[HSE03] hexagonal SrAs2O6 (P6_3/mcm), (10-11) facet, 7.9 Å thick layer (remark: doubtful: it includes the strain energy of another functional's geometry): surface energy γ = 0.7 J/m^2